| Compound | Symmetry | Functional | Energy of mixing from InGa3Al4As8 and InGa3Al4Sb8 in the C2 structure [meV/atom] |
|---|---|---|---|
| InGa₃Al₄Sb₇As | P1 | HSE06 hybrid DFT | 9.485 |